| Crystal | Space group | Case | Functional | Elastic tensor component C44 [GPa] | ν_VRH | Longitudinal acoustic velocity (polycrystalline average) [km s⁻¹] | Aggregate shear-wave velocity VS [km s⁻¹] | Debye temperature ΘD from the average sound velocity [K] |
|---|---|---|---|---|---|---|---|---|
| Ti2NiAl3 | R-3m | on the lattice of Hf2NiAl3 | MACE-MPA-0 (machine-learned potential) | 58.28 | 0.171 | 6.139 | 3.869 | 499.1 |